DFT results

With r²SCAN+U, we obtain for NaSr₂PuO₆ [P2₁/c] a sizes of spin moments (with spin-orbit coupling, Pu) of 1.13 μB and a net spin moment (with spin-orbit coupling) of 0.97 μB per formula unit.

Calculations on NiCuAu [Cmcm] with r2SCAN meta-GGA yield a sizes of spin moments (with spin-orbit coupling, Ni) of 0.33 μB and a net spin moment (with spin-orbit coupling) of 0.29 μB per formula unit.

With r²SCAN+U, we obtain for LiFePtO₄ [Imma] a sizes of spin moments (with spin-orbit coupling, Fe) of 4.01 μB.

Calculations on Pb₅CuBr₁₂ [C2/m] with r²SCAN+U+rVV10 yield a sizes of spin moments (with spin-orbit coupling, Cu) of 0.49 μB and a net spin moment (with spin-orbit coupling) of 0.99 μB per formula unit.

With r²SCAN+rVV10, we obtain for Na₂ThPuTe₄ [P2/m] a sizes of spin moments (with spin-orbit coupling, Pu) of 5.10 μB and a net spin moment (with spin-orbit coupling) of 5.77 μB per formula unit.

With r²SCAN+rVV10, we obtain for SrHgPaCl₆ [P-31c] a sizes of spin moments (with spin-orbit coupling, Pa) of 0.86 μB and a net spin moment (with spin-orbit coupling) of 0.93 μB per formula unit.

With r2SCAN meta-GGA, we obtain for Sr2AuUS5 [Cmc21] a sizes of spin moments (with spin-orbit coupling, U) of 1.31 μB and a net spin moment (with spin-orbit coupling) of 1.20 μB per formula unit.

With r2SCAN meta-GGA, we obtain for CuNiIO6 [P42nm] a sizes of spin moments (with spin-orbit coupling, Cu) of 0.93 μB and a sizes of spin moments (with spin-orbit coupling, Ni) of 1.38 μB.